DFT results

compound, symmetry, functional, remark, result
orthorhombic TlH2PO3, "Pna2_1, No. 33", DFT-r2SCAN, -, root-mean-square displacement of phosphorus atoms along a at 298 K 0.140 angstrom; √⟨u_b²⟩ of P at 298 K 0.143 angstrom; rms vibrational amplitude of phosphorus in the c direction at 298 K 0.167 angstrom; root-mean-square displacement of oxygen atoms along a at 298 K 0.174 angstrom; √⟨u_b²⟩ of O at 298 K 0.183 angstrom; rms vibrational amplitude of oxygen in the c direction at 298 K 0.211 angstrom
BaEu2V2O8, R-3m, r²SCAN+U, -, Curie temperature TC 11 K; magnetic transition temperature (MFA) 21 K; ΘCW 21 K; magnon bandwidth 3.1 meV; spin-wave stiffness coefficient 2.4 meV Å²; exchange stiffness 0.07 pJ/m
tetragonal WCo2Pt, "I-4m2, No. 119", DFT-r2SCAN, -, principal component of the electric field gradient at the platinum site -5.85 ×10²¹ V/m²; Pt quadrupolar asymmetry parameter ηQ 0.00
a-Ge11Sb20Se51.1S17.9, -, DFT-HSE06, a learned potential made the glass, computed band gap (tail states excluded) 2.354 eV